Simulation summary

Task: estimate the RPBE-D3//r2SCAN+rVV10 result for SiMe4 adsorbed on bare β-Si3N4(0001) (coverage 0.67 × 10¹⁴ cm⁻², molecular state) (remark: not checked against measurements; the surface is metastable, as it has a lower form; at best metastable, as a reacted form is lower in r2SCAN+rVV10).
Answer: ΔE$_{ads}$ (negative means binding) -0.99 eV

Q: What does r2SCAN ΔSCF on r2SCAN+rVV10 geometries give for a C atom (bonded to 3 H and C, and to Mo of the surface) of intact adsorbed Ta(NtBu)(NEt2)3 on adsorbate-free Mo (110) facet (surface concentration Γ = 0.65 nm⁻²) (remark: its lab check passed, but had no case like this)?
A: The binding energy of the C 1s photoemission line (zero at the Fermi level, calibrated using one measured line) is 284.58 eV.

Task: estimate the PBEsol (partly with r2SCAN force constants) + T-matrix and Boltzmann transport result for Ta on the Al site in zinc-blende AlP (1E20 defects/cc, defect charge +2, free-carrier scattering off) (remark: the same calculation in r2SCAN missed its lab check on dopants that give free carriers; the defect's scattering is probably a little low; from a small supercell, whose images affect the defect strongly).
Answer: lattice thermal conductivity (T = 300 K, boundary mean free path Λ$_b$ = 20 nm) 8.07 W m-1 K-1, lattice thermal conductivity (T = 300 K, boundary mean free path Λ$_b$ = 100 nm) 13.6 W m-1 K-1 and lattice thermal conductivity (T = 300 K, boundary mean free path Λ$_b$ = 1000 nm) 18.9 W m-1 K-1

Task: estimate the PBE0-D3(BJ)//ωB97X-D3(BJ) result for the homogeneous gas-phase step Rh(Me-amd)(CO)$_2$ + O ⟶ Rh(CH$_3$NC(CH$_3$)NCH$_2$)(CO)$_2$ + OH, with Me-amd = N,N'-dimethylacetamidinate (Me-amd: N,N'-dimethylacetamidinate) (remark: the same calculation in ωB97M-V missed its lab check on transition metals' reaction enthalpies).
Answer: enthalpy of reaction at 298 K -79.2 kJ mol⁻¹

Q: What does DFT (r2SCAN) give for an O-vacancy defect near the HfO$_2$(100) (orthorhombic)/SiO$_2$ (amorphous) interface (2-coordinated site (all Si) in amorphous SiO$_2$, 2.1 Å away from interface 2) (remark: one site in one model; a metastable level in HSE06; not converged with the cell's size; the same calculation in HSE06 missed its lab check)?
A: The Fermi energy, from the orthorhombic HfO$_2$ VBM, at which charge states +2 and +1 are equally stable is 1.50 eV.

Task: estimate the DFT (PBEsol) result for polar orthorhombic (Pca21) HfO2 with Y on 12.5% of the cation sites and compensating vacancies on 3.12% of the O sites, with the dopants clustered on neighbouring sites (stress-free, Hf28Y4O62 cell, uniform polarization reversal through the tetragonal structure) (remark: not checked against measurements).
Answer: ferroelectric switching energy barrier 32.9 meV per formula unit and ΔE(reversed − initial), same dopant site occupancy 17.2 meV per formula unit

Q: What does HSE06 on r2SCAN geometries give for an O atom (bonded to 3 In; 2.09 Å from the defect) at interstitial H (charge -1; as a hydroxyl; nearest metals In at 2.4 Å, In at 2.7 Å, In at 2.7 Å, In at 3.3 Å and In at 3.4 Å) in amorphous oxide of In and Zn in the atomic ratio 2:1 (remark: such values missed their lab check; a learned potential made the glass; it may ionize in a larger cell; metals trap two of the electrons, and in HSE06 such forms are almost never as stable as charge +1)?
A: The ¹⁷O quadrupole coupling constant (C_Q) is 5.00 MHz.

Task: estimate the transition-state theory on r2SCAN+rVV10 result for the reaction Si-CH3 + CH3OH → Si-OCH3 + CH4 of one molecule with one Si-CH3 bond in organosilicate glass (SiCOH) with one methyl group to each Si (modelled as Si22C22O33H66) (at one 1.84 Å bond picked for a low transition state, with the attacked Si bonded to 3 O and 1 C, and the leaving C to 3 H and 1 Si at angles of 111°, 111° and 112° to the bond) (remark: not checked against measurements; the glass is a bond-switching model; no tunnelling or back reaction).
Answer: log10 of the attempt frequency in s⁻¹ at 25 °C, including the zero-point energy factor 13.9, decadic logarithm of the rate coefficient in s⁻¹ for a molecule in the site neighbouring the bond at 400 °C -2.7, log10 per-bond rate (s⁻¹, equilibrated with 1 bar of gas, 400 °C) -6.3, log10 of the attempt frequency in s⁻¹ at 400 °C, including the zero-point energy factor 12.6, decadic logarithm of the rate coefficient in s⁻¹ for a molecule in the site neighbouring the bond at 900 °C 3.5 and log10 per-bond rate (s⁻¹, equilibrated with 1 bar of gas, 900 °C) -1.5

Task: estimate the B3LYP-D4/C-PCM result for the third transition state in the aqueous cleavage of the Ge-Ge bond of GeH2-Ge on an edge of a ten-atom cage cut from germanium and capped with H, as on a (100) face (a cluster model of germanium) by water (3 further explicit waters, in pure water, direct path with no adduct; at this point: H transfer).
Answer: Ge(central)–Ge(leaving) bond length 4.161 Å and imag. freq. (abs. value) 1417 cm⁻¹

Task: estimate the binary-encounter-Bethe (BEB) theory on G0W0 levels//ωB97X-D3(BJ) result for gaseous HfCl2(NH3) (name: amminedichlorohafnium) (remark: not checked against measurements; spin-contaminated).
Answer: total electron-impact ionization cross section at 8 eV 0.815 Å², total electron-impact ionization cross section at 10 eV 1.71 Å², total electron-impact ionization cross section at 12 eV 2.60 Å², total electron-impact ionization cross section at 15 eV 5.20 Å², total electron-impact ionization cross section at 20 eV 8.83 Å² and total electron-impact ionization cross section at 30 eV 13.3 Å²

Task: estimate the DD-PBE0 result for interstitial Cl in amorphous In-Ga oxide (In:Ga = 3:1) (at a site where it rests at charge -1 as a chloride ion, with Cl bonded to In at 2.56 Å, In at 2.60 Å, Fermi level at the conduction band minimum, against ½Cl2) (remark: a learned potential made the glass; not checked against measurements; one site in one model).
Answer: E^f (q = -1) -0.34 eV

Task: estimate the RPBE on rescaled r2SCAN geometries result for an O interstitial in trigonal Ta$_2$C (P$\bar{3}$m1, No. 164) (lowest-energy site, O referenced to H$_2$O with H$_2$ as by-product) (remark: not checked against measurements).
Answer: dissolution energy neglecting zero-point vibrations 0.72 eV and energy of dissolution (r2SCAN ZPVE included) 0.55 eV

Task: estimate the ωB97X-D3(BJ) result for the transition state of the gas-phase protolysis Ni(CH2CHCH2)Cp + CH3C(O)OH → Ni(CH3C(O)O)Cp + CH3CHCH2 (on the singlet potential energy surface) (remark: spin-contaminated).
Answer: unsigned imaginary frequency ν$_i$ 1490 cm⁻¹, Hirshfeld charge of the first reactant fragment 0.06 e and absolute net spin population of the first-reactant fragment 0.02

Task: estimate the HSE06 on r2SCAN geometries result for a Zn atom (bonded to 4 O at 1.91 to 2.03 Å) (the lower in coupling of 2 such) in amorphous oxide of Ga and Zn in the atomic ratio 2:1 (sample 4, generated by quenching, no defect introduced) (remark: such values missed their lab check; a learned potential made the glass; the sign means little, as η is near 1).
Answer: C_Q(⁶⁷Zn) -16.4 MHz

Task: estimate the ωB97M-V/SMD//B3LYP-D4 result for N(CH$_3$)$_4$⁺-assisted Si–O cleavage by aqueous OH⁻ in the Si(OH)F$_2$-OSi(OH)$_3$ model of SiO$_2$ (associative route in 1 M pre-associated etchant with 3 extra explicit solvent waters) (remark: this method missed its lab check).
Answer: maximum Gibbs energy rise from the reactants or any minimum to a later transition state at 25 °C 73.4 kJ mol⁻¹ and common logarithm of the transition-state theory (TST) rate per bond per second with 1 molar pre-associated etchant at 25 °C -0.1

Q: What does ωB97M-V//ωB97X-D3(BJ) give for the gas-phase dissociative electron attachment e⁻ + TeMePh → TeMe⁻ + Ph (remark: not checked against measurements)?
A: The minimum energy thermochemically required for the reaction at 0 K is 1.02 eV.

Q: What does hybrid DFT (HSE06) give for missing O atom near the interface of an Al$_2$O$_3$ film on GaN(0001) (1.1 Å into the amorphous Al2O3 from interface 1, the Ga face, (0001), of GaN against Al2O3, total charge +2, reaction: H in the O vacancy + H on a nearby anion → the vacancy + H2) (remark: one path at one site in one model; not checked against measurements)?
A: The forward energy barrier is 0.64 eV, the reverse activation energy is 0.38 eV and the reaction energy is 0.27 eV.

Task: estimate the r2SCAN+rVV10 result for the reaction AlCH3(g) + H* → AlH(CH3)* (insertion in a surface bond) at a surface Si atom on SiC (4H polytype, (11$\bar{2}$0) face, H-covered) (1.07 nm² supercell).
Answer: Δμ$_⊥$ per cell (TS minus unreacted surface, positive toward vacuum) 0.13 e Å and change in the supercell dipole normal to the surface (positive outward), products adsorbed vs. before the step -0.02 e Å

Task: estimate the harmonic transition-state theory on r2SCAN+rVV10//rev-vdW-DF2 result for Cl transfer to the surface (SiCl$_4$* → SiCl$_3$* + Cl*) on the Si-terminated NiSi$_2$(111) slab with a preadsorbed Ni layer of 15.6 atoms nm⁻² (surface cell area 1.15 nm²) (remark: the same calculation in rev-vdW-DF2 missed its lab check on clean surfaces' barriers; DFT didn't follow the whole path).
Answer: log10(k$_f$/s⁻¹) at 200 °C 7.8, log10(k$_f$/s⁻¹) at 300 °C 8.7, log10(k$_f$/s⁻¹) at 400 °C 9.3, base-10 logarithm of the per-site reverse rate constant in s⁻¹ at 300 °C and unit coverages -0.2 and log10 of the reactive uptake coefficient per gas-surface collision at T = 300 °C 0.0

Task: estimate the PBE0-D3(BJ)/SMD//B3LYP-D4 with no outer waters and a literature proton hydration energy result for the deprotonation of [CeF3(H2O)4] in water to give [CeF3(OH)(H2O)2]⁻, H2O and H⁺ (remark: the same calculation in ωB97M-V/SMD missed its lab check; the method's mean absolute error on like measurements is 4.1 log units).
Answer: pKa (25 °C) 14.1

Q: What does DFT (PBEsol) give for a CuInP$_2$S$_6$-type CuYP$_2$S$_6$ monolayer (homogeneous polarization reversal with the lattice held fixed) (remark: not checked against measurements)?
A: The switching barrier is 107.92 meV per 10-atom cell.

Task: estimate the DFT (r2SCAN) result for a Ga vacancy near the interface of SiO2 on the polar faces of GaN (0.6 Å into the GaN from interface 1, the Ga face, (0001), of GaN against SiO2, at a site bonded to 3 N + 1 O) (remark: one site in one model; a metastable level in HSE06; a nearby site is lower; a lower state of another sort isn't counted; includes a wider rearrangement of the stack; the carrier is trapped on other atoms nearby; the same calculation in HSE06 missed its lab check).
Answer: trap energy E$_T$ − E$_V$ for the 0/-1 transition, with respect to the GaN valence band 1.02 eV

Task: estimate the PBEsol on HSE06 geometries result for Rh on the Zn site in wurtzite ZnO (P6$_3$mc, No. 186) (charge +1, spin 1, about C3v symmetry, nucleus: O with 3 Zn at 1.98 Å and 1 Rh at 2.08 Å, 2.08 Å from the atom with the most spin).
Answer: Fermi contact hyperfine coupling a$_{iso}$ of ¹⁷O -0.15 MHz, A$_{dip}$(¹⁷O) (A∥ = A$_{iso}$ + 2A_dip) 0.61 MHz, ¹⁷O quadrupolar coupling constant C$_Q$ -2.31 MHz and spin-up minus spin-down electron count in the atom's Voronoi cell -0.015 electrons

Task: estimate the ωB97M-V/SMD//B3LYP-D4 result for NH$_3$-facilitated water attack on cluster-modeled SiGe (SiH(GeH$_3$)$_2$-GeH$_3$) with Si-Ge bond rupture in an aqueous medium (explicit solvation by 3 extra waters, 1 molar etchant, direct channel, not via an adduct) (remark: this method missed its lab check; ωB97M-V's barriers for Ge and SiGe are far above those from measured etch rates).
Answer: gas-phase electronic component of the free-energy barrier at 25 °C 29.6 kJ mol⁻¹, implicit solvation term in ΔG‡ (25 °C) 4.3 kJ mol⁻¹, ZPE part of the Gibbs barrier (25 °C) -6.8 kJ mol⁻¹, thermal enthalpy correction to ΔG‡ (excluding ZPE) at 25 °C 3.1 kJ mol⁻¹ and −TΔ‡S (25 °C) 49.6 kJ mol⁻¹